Calculated properties

Calculations on Be on Si's site in 3C-SiC (F-43m) (3C polytype, charge 0, spin 1, about C2v symmetry, nucleus: Si with 4 C at 1.87 to 1.90 Å, 1.87 Å from the atom with the most spin, mean of 2 alike) with PBEsol on HSE06 geometries (remark: the isotropic part lacks core polarization) yield a Fermi-contact hyperfine coupling a for silicon-29 of 6.33 MHz and a silicon-29 dipolar hyperfine coupling constant (A∥ − A_iso)/2 of -0.79 MHz.
With r2SCAN on HSE06 geometries, we obtain for the (Te_{Si} + Se_{Si}) complex in diamond cubic silicon (Fd-3m, No. 227) (charge +1, spin 1/2, about C3v symmetry, nucleus: Si with 4 Si at 2.35 to 2.36 Å, 3.68 Å from the atom with the most spin, mean of 6 alike) (remark: probably depends on the cell's size; sensitive to the k-mesh; the isotropic part lacks core polarization) a Fermi-contact hyperfine coupling a for silicon-29 of -14.4 MHz and a silicon-29 dipolar hyperfine coupling constant (A∥ − A_iso)/2 of -0.71 MHz.